{"formula": "CaLaMg₄Cu₄", "sg": "P1̄", "xc": "r²SCAN", "remark": "doubtful: it includes the strain energy of another functional's geometry", "formation energy per atom [eV atom⁻¹]": -0.12}